C1 Ni2 Sc1 Si1 (Cmcm); DFT (r2SCAN); density ρ: 5.53 g/cm3; formation energy with respect to competing phases: 134 meV/atom; energy of cohesion: 5.63 eV/atom; density of states at the Fermi energy: 0.67 per eV per atom
Bi2 Ge1 Te4 (R-3m); DFT (r2SCAN); density ρ: 7.05 g/cm3; formation energy with respect to competing phases: 36 meV/atom; energy of cohesion: 2.69 eV/atom [expt.: density = 7.54 g/cm³ (hexagonal)]